Calculated properties

Crystal	Space group	Case	Theory	Result
cinnabar (HgS)	P3221	-2.25% biaxial strain in the (10-10) plane	PBE+D3	hole effective mass mh* harmonically averaged over directions 0.825 m0
AlNi₂W	Fm3̄m	on the lattice of TiNi2Al	LDA	net magnetization 0.0 μB per atom
WVN₂	P6̄m2	-	PBEsol	N(E) within ~0.2 eV of EF 0.474 states/eV per atom; average Fermi velocity 4.459 10⁵ m/s
BZT (Ta₂ZnBa₃O₉)	-	-	PBEsol	effective mass of electrons 0.79 m0
NbV₂TiSi₈	Pmm2	-	MACE-MPA-0 (machine-learned potential)	average volume per atom 14 Å³/atom
TaNbGe₂	P4/mmm	-	PET-MAD-S 1.6 (machine-learned potential)	bulk modulus K 148 GPa
Sn₂PI	Pmc2₁	-0.75% biaxial strain in the (100) plane	rev-vdW-DF2	longest Sn–X distance (X = first-shell neighbor) 2.678 angstrom; strain component in the direction normal to (100) 0.581 %
MnLiAsO₄	I4̄	-1.6% uniaxial strain along [001]	PBE	a-axis lattice constant 5.013 angstrom; lattice parameter c 7.824 angstrom; crystallographic density Dx 3.391 g cm⁻³; mean nearest-neighbour (NN) spacing 1.819 angstrom; shortest O–X distance (X in the first shell) 1.727 angstrom; longest O–X distance (X = first-shell neighbor) 1.727 angstrom
Al2PAs	C2	-	PET-MAD-S 1.6 (machine-learned potential)	bulk modulus K 73 GPa
TiHfSiGe	Pm	-1% biaxial strain in the (001) plane	r2SCAN	calculated band gap 0.0 eV
TlCsF₂	P4/mmm	-	HSEsol	calculated minimum direct band gap 4.444 eV
Mg₄GeSiO₈	F4̄3m	on the lattice of Mg4SnSiO8	r2SCAN	calculated band gap 4.2 eV